{"compound": "wurtzite ZnO", "space_group": "P63mc", "system": "Pt on Zn's site, charge -1, spin 1/2, about Cs symmetry, nucleus: O with 4 Zn at 1.94 to 1.99 Å, 3.18 Å from the atom with the most spin", "method": "r2SCAN on HSE06 geometries", "remark": "in a test radical the isotropic part was over 25% off the all-electron value", "isotropic ¹⁷O hyperfine coupling a [MHz]": -11.0, "axial ¹⁷O hyperfine coupling b (A∥ = a + 2b) [MHz]": -1.66}
{"compound": "rutile TiO2", "space_group": "P42/mnm", "system": "Fe on Ti's site, charge -1, spin 5/2, about D2h symmetry, nucleus: O with 3 Ti at 1.95 to 1.98 Å, 4.52 Å from the atom with the most spin, mean of 2 alike", "method": "r2SCAN on HSE06 geometries", "remark": "in a test radical the isotropic part was over 25% off the all-electron value", "isotropic ¹⁷O hyperfine coupling a [MHz]": -0.32, "axial ¹⁷O hyperfine coupling b (A∥ = a + 2b) [MHz]": -0.19}
{"compound": "hexagonal lanthanum(III) oxide", "space_group": "#164", "system": "Ge_La, charge -2, spin 1/2, about C1 symmetry, nucleus: O with 5 La at 2.39 to 2.81 Å, 3.43 Å from the atom with the most spin", "method": "PBEsol on HSE06 geometries", "remark": "this charge is never the stable one", "isotropic ¹⁷O hyperfine coupling a [MHz]": -7.54, "axial ¹⁷O hyperfine coupling b (A∥ = a + 2b) [MHz]": -2.41, "quadrupole coupling eQVzz/h of ¹⁷O [MHz]": 1.42, "net spin on the atom (in its Voronoi cell) [electrons]": 0.024}
{"compound": "monoclinic hafnium dioxide", "system": "(Nb_Hf–Ba_Hf) defect complex, charge 0, spin 1/2, about C1 symmetry, nucleus: O with 3 Hf at 2.05 to 2.12 Å, 2.66 Å from the atom with the most spin", "method": "PBEsol on HSE06 geometries", "remark": "this charge is never the stable one", "isotropic ¹⁷O hyperfine coupling a [MHz]": -4.83, "axial ¹⁷O hyperfine coupling b (A∥ = a + 2b) [MHz]": -5.45, "quadrupole coupling eQVzz/h of ¹⁷O [MHz]": -0.46, "net spin on the atom (in its Voronoi cell) [electrons]": 0.034}
{"compound": "low quartz (silicon dioxide)", "system": "(Zr_Si–Zr_Si) defect complex, charge -1, spin 1/2, about C1 symmetry, nucleus: O with 2 Si at 1.61 to 1.62 Å, 3.58 Å from the atom with the most spin", "method": "r2SCAN on HSE06 geometries", "remark": "a lower, rearranged state exists; in a test radical the isotropic part was over 25% off the all-electron value", "isotropic ¹⁷O hyperfine coupling a [MHz]": -13.7, "axial ¹⁷O hyperfine coupling b (A∥ = a + 2b) [MHz]": -1.01}
{"compound": "sinoite (disilicon dinitride oxide)", "system": "Sc_Si, charge +1, spin 1, about C1 symmetry, nucleus: O with 2 Si at 1.61 to 1.64 Å, 2.64 Å from the atom with the most spin", "method": "PBEsol on HSE06 geometries", "isotropic ¹⁷O hyperfine coupling a [MHz]": -4.25, "axial ¹⁷O hyperfine coupling b (A∥ = a + 2b) [MHz]": -2.46, "quadrupole coupling eQVzz/h of ¹⁷O [MHz]": -4.74, "net spin on the atom (in its Voronoi cell) [electrons]": 0.030}
{"compound": "MgO", "space_group": "Fm-3m", "system": "B on Mg's site next to Ti on Mg's site, charge +2, spin 1/2, about C1 symmetry, nucleus: O with 5 Mg at 2.09 to 2.16 Å and 1 Ti at 2.10 Å, 2.1 Å from the atom with the most spin", "method": "r2SCAN on HSE06 geometries", "remark": "in a test radical the isotropic part was over 25% off the all-electron value", "isotropic ¹⁷O hyperfine coupling a [MHz]": -2.74, "axial ¹⁷O hyperfine coupling b (A∥ = a + 2b) [MHz]": -3.74}
{"compound": "monoclinic ZrO2", "space_group": "P21/c", "system": "Ni on Zr's site, charge -1, spin 1/2, about C1 symmetry, nucleus: O with 3 Zr at 2.10 to 2.21 Å and 1 Ni at 2.17 Å, 2.17 Å from the atom with the most spin", "method": "PBEsol on HSE06 geometries", "isotropic ¹⁷O hyperfine coupling a [MHz]": -47.0, "axial ¹⁷O hyperfine coupling b (A∥ = a + 2b) [MHz]": -13.0, "quadrupole coupling eQVzz/h of ¹⁷O [MHz]": -2.16, "net spin on the atom (in its Voronoi cell) [electrons]": 0.084}
{"compound": "sapphire (aluminium oxide)", "system": "(Zn_Al–Y_Al) defect complex, charge +2, spin 3/2, about C1 symmetry, nucleus: O with 3 Al at 1.90 to 1.96 Å, 2.81 Å from the atom with the most spin", "method": "HSE06", "remark": "the ground state is unsure", "isotropic ¹⁷O hyperfine coupling a [MHz]": -17.2, "axial ¹⁷O hyperfine coupling b (A∥ = a + 2b) [MHz]": -36.6, "quadrupole coupling eQVzz/h of ¹⁷O [MHz]": -11.0, "field-gradient asymmetry η": 0.20, "net spin on the atom (in its Voronoi cell) [electrons]": 0.686, "net s spin on the atom (in its PAW sphere) [electrons]": 0.011}
{"compound": "zircon (ZrSiO₄)", "system": "(Y_Zr–La_Zr) defect complex, charge 0, spin 1, about C1 symmetry, nucleus: O with 1 Si at 1.60 Å, 1 Y at 2.29 Å and 1 La at 2.40 Å, 5.61 Å from the atom with the most spin", "method": "PBEsol on HSE06 geometries", "remark": "the defect's images may have set the spin's place", "isotropic ¹⁷O hyperfine coupling a [MHz]": -4.22, "axial ¹⁷O hyperfine coupling b (A∥ = a + 2b) [MHz]": -21.1, "quadrupole coupling eQVzz/h of ¹⁷O [MHz]": -3.97, "net spin on the atom (in its Voronoi cell) [electrons]": 0.266}
{"compound": "c-indium sesquioxide", "system": "(N_O–N_O) defect complex, charge +2, spin 1, about C2 symmetry, nucleus: O with 4 In at 2.16 to 2.23 Å, 2.83 Å from the atom with the most spin, mean of 2 alike", "method": "DD-PBE0 on HSE06 geometries", "isotropic ¹⁷O hyperfine coupling a [MHz]": -6.45, "axial ¹⁷O hyperfine coupling b (A∥ = a + 2b) [MHz]": -1.52, "quadrupole coupling eQVzz/h of ¹⁷O [MHz]": 1.09, "net spin on the atom (in its Voronoi cell) [electrons]": 0.026}
{"compound": "tetragonal strontium titanium oxide", "system": "Ag_Ti, charge 0, spin 1/2, about C1 symmetry, nucleus: O with 1 Ti at 1.87 Å, 1 Ag at 2.10 Å and 3 Sr at 2.57 to 2.78 Å, 2.1 Å from the atom with the most spin", "method": "HSE06", "remark": "this charge is never the stable one; some of the distortion may be the host's own", "isotropic ¹⁷O hyperfine coupling a [MHz]": -86.1, "axial ¹⁷O hyperfine coupling b (A∥ = a + 2b) [MHz]": -34.7, "quadrupole coupling eQVzz/h of ¹⁷O [MHz]": -5.15, "field-gradient asymmetry η": 0.05, "net spin on the atom (in its Voronoi cell) [electrons]": 0.211, "net s spin on the atom (in its PAW sphere) [electrons]": 0.012}
{"compound": "rutile germanium oxide", "system": "Ni_Ge, charge -1, spin 1/2, about D2h symmetry, nucleus: O with 3 Ge at 1.86 to 1.89 Å, 4.38 Å from the atom with the most spin, mean of 2 alike", "method": "r2SCAN on HSE06 geometries", "remark": "in a test radical the isotropic part was over 25% off the all-electron value", "isotropic ¹⁷O hyperfine coupling a [MHz]": -12.6, "axial ¹⁷O hyperfine coupling b (A∥ = a + 2b) [MHz]": -1.34}
{"compound": "beta-Ga2O3", "space_group": "C2/m", "system": "C on O's site next to Sn on Ga's site, charge 0, spin 1/2, on the Ga site with 6 O at a mean 2.00 Å and the O site with 3 Ga at a mean 1.87 Å, about Cs symmetry, nucleus: O with 4 Ga at 1.89 to 2.09 Å, 2.98 Å from the atom with the most spin, mean of 2 alike", "method": "DD-PBE0 on HSE06 geometries", "remark": "this charge is never the stable one", "isotropic ¹⁷O hyperfine coupling a [MHz]": -4.33, "axial ¹⁷O hyperfine coupling b (A∥ = a + 2b) [MHz]": -1.39, "quadrupole coupling eQVzz/h of ¹⁷O [MHz]": -1.63, "net spin on the atom (in its Voronoi cell) [electrons]": 0.007}
{"compound": "HZO", "space_group": "#7", "system": "(W_Hf–F_O) defect complex, polar orthorhombic phase, Hf and Zr in alternate (001) planes, charge -1, spin 1, on the O site with 2 Hf and 1 Zr at a mean 2.11 Å, about C1 symmetry, nucleus: O with 2 Zr at 1.99 to 2.10 Å and 1 W at 2.06 Å, 2.06 Å from the atom with the most spin", "method": "HSE06", "isotropic ¹⁷O hyperfine coupling a [MHz]": -1.27, "axial ¹⁷O hyperfine coupling b (A∥ = a + 2b) [MHz]": -3.17, "net spin on the atom (in its Voronoi cell) [electrons]": 0.092, "net p spin on the atom (in its PAW sphere) [electrons]": 0.030}
{"compound": "bixbyite yttrium(III) oxide", "system": "(N_O–Ge_Y) defect complex, charge +1, spin 1/2, on the Y site with 6 O at a mean 2.28 Å, about C1 symmetry, nucleus: O with 1 Ge at 1.83 Å and 3 Y at 2.38 to 2.48 Å, 2.84 Å from the atom with the most spin", "method": "DD-PBE0 on HSE06 geometries", "isotropic ¹⁷O hyperfine coupling a [MHz]": -5.56, "axial ¹⁷O hyperfine coupling b (A∥ = a + 2b) [MHz]": -3.73, "quadrupole coupling eQVzz/h of ¹⁷O [MHz]": -5.02, "net spin on the atom (in its Voronoi cell) [electrons]": 0.019}
{"compound": "hafnon (hafnium orthosilicate)", "system": "(Y_Hf–P_Si) defect complex, charge +1, spin 1/2, about Cs symmetry, nucleus: O with 1 Si at 1.60 Å and 2 Hf at 2.13 to 2.29 Å, 2.67 Å from the atom with the most spin, mean of 2 alike", "method": "r2SCAN on HSE06 geometries", "remark": "in a test radical the isotropic part was over 25% off the all-electron value", "isotropic ¹⁷O hyperfine coupling a [MHz]": -5.52, "axial ¹⁷O hyperfine coupling b (A∥ = a + 2b) [MHz]": -9.92}